{"formula": "Fr2WOCl5", "sg": "I4mm", "xc": "r2SCAN+U+rVV10", "absolute value of the spin moment μS at the W site (SOC included) [Bohr magnetons]": 0.32}
{"formula": "Fe2CoRh", "sg": "P4/mmm", "xc": "r²SCAN", "magnetisation μ0M [T]": 2.15, "spin polarization at EF [%]": -53}
{"formula": "Ag2CuBrCl3", "sg": "R-3m", "xc": "r²SCAN", "heat of formation [eV per atom]": -0.59}
{"formula": "MgZr5Ru4", "sg": "P4/mmm", "xc": "r²SCAN", "PDOS(EF) of zirconium 4d orbitals per eV per atom of Zr": 0.30, "PDOS(EF) of ruthenium 4d orbitals per eV per atom of Ru": 0.15}
{"formula": "Sc6Zn2CN", "sg": "Fm-3m", "xc": "r²SCAN", "interband ε2 at 3 eV": 9.9, "interband ε2 at 5 eV": 10}
{"formula": "C9H10ClNO3S", "sg": "P-1", "xc": "r2SCAN+rVV10", "effective mass of electrons [m_0]": 4.90}
{"formula": "Ba5Pd6Ge6", "sg": "Im-3m", "xc": "r²SCAN", "number of electrons in occupied 4p states per Ge atom": 3.3, "band center ε_4p − EF of occupied Ge states [eV]": -2.97}
{"formula": "ZnGeN2", "sg": "P2_1/c", "xc": "r²SCAN", "Ge NQCC (absolute value) [MHz]": 27.3, "frequency of the uppermost Ge NQR line [MHz]": 4.50}